Simulation summary

We ran DFT (r2SCAN) on cubic CoNi$_{3}$Al$_{4}$ (space group Im$\bar{3}$m, cubic) and found that its total magnetic moment per atom is 0.19 μ_B/atom. We ran DFT (r2SCAN) on orthorhombic divanadium phosphide (space group Pnma, orthorhombic) and found that its total magnetic moment per atom is 0.00 μ_B/atom. When cubic Fe$_{2}$NbSn (space group Fm$\bar{3}$m, cubic) is calculated with DFT-PBEsol, the total magnetic moment per atom is 0.00 μ_B/atom. We ran DFT (r2SCAN) on Ho4Ga2AlSi2 (space group P63/mmc) (remark: 4f moments left out) and found that its total magnetic moment per atom is 0.00 μ_B/atom. We ran r2SCAN+rVV10 on orthorhombic AlSnAsO$_{4}$ (space group Pmc2$_{1}$, orthorhombic) and found that its total magnetic moment per atom is 0.00 μ_B/atom. When monoclinic Ag$_{2}$TaSbO$_{6}$ (space group C2/m, monoclinic) is calculated with r2SCAN+rVV10, the total magnetic moment per atom is 0.00 μ_B/atom. When monoclinic CaSc$_{2}$Si$_{2}$ (space group P2$_{1}$/c, monoclinic) is calculated with DFT (r2SCAN) (remark: the magnetic order is undecided), the total magnetic moment per atom is 0.07 μ_B/atom. When monoclinic LiAgF$_{4}$ (space group C2/m, monoclinic) is calculated with DFT (r2SCAN), the total magnetic moment per atom is 0.00 μ_B/atom. We ran DFT (r2SCAN) on Fe6GaGe (space group Fm-3m) and found that its total magnetic moment per atom is 1.87 μ_B/atom. We ran r2SCAN+U+rVV10 on hexagonal CoHfSnO$_{6}$ (space group P6$_{3}$22, hexagonal) and found that its total magnetic moment per atom is 0.00 μ_B/atom. When monoclinic YScTe$_{3}$ (space group P2/c, monoclinic) is calculated with r2SCAN+rVV10, the total magnetic moment per atom is 0.00 μ_B/atom. When tetragonal Cu$_{2}$ZnCr$_{8}$TiS$_{16}$ (space group P$\bar{4}$m2, tetragonal) is calculated with DFT (r2SCAN), the total magnetic moment per atom is 0.86 μ_B/atom. We ran hybrid DFT (HSE06) on Mg2Si2AsP3 (space group C2) and found that its total magnetic moment per atom is 0.00 μ_B/atom. When Cl₆GeInRb (space group P2₁, no. 4) is calculated with DFT (r2SCAN), the total magnetic moment per atom is 0.00 μ_B/atom. When rhombohedral zinc zirconate (space group R3c, rhombohedral) is calculated with DFT (r2SCAN), the total magnetic moment per atom is 0.00 μ_B/atom. When orthorhombic ScAlP$_{2}$ (space group Pmm2, orthorhombic) is calculated with r2SCAN+rVV10, the total magnetic moment per atom is 0.00 μ_B/atom. We ran DFT (r2SCAN) on orthorhombic Y$_{2}$HfO$_{5}$ (space group Pnma, orthorhombic) and found that its total magnetic moment per atom is 0.00 μ_B/atom. We ran DFT (r2SCAN) on orthorhombic Al$_{2}$Si (space group Imma, orthorhombic) and found that its total magnetic moment per atom is 0.00 μ_B/atom. When monoclinic Sc$_{2}$Sn$_{2}$O$_{5}$ (space group P2/c, monoclinic) is calculated with r2SCAN+rVV10, the total magnetic moment per atom is 0.00 μ_B/atom. When cubic ytterbium (space group Fm$\bar{3}$m, cubic) is calculated with DFT (r2SCAN), the total magnetic moment per atom is 0.00 μ_B/atom. We ran DFT (r2SCAN) on hexagonal Sr$_{2}$B (space group P6$_{3}$/mmc, hexagonal) and found that its total magnetic moment per atom is 0.00 μ_B/atom. When orthorhombic cyanogen chloride (space group Pmmn, orthorhombic) is calculated with DFT (r2SCAN), the total magnetic moment per atom is 0.00 μ_B/atom. When orthorhombic Sr$_{2}$SnWO$_{6}$ (space group Cmc2$_{1}$, orthorhombic) is calculated with DFT (r2SCAN), the total magnetic moment per atom is 0.00 μ_B/atom. We ran r2SCAN+rVV10 on ZnInHfN3 (space group P21) and found that its total magnetic moment per atom is 0.00 μ_B/atom.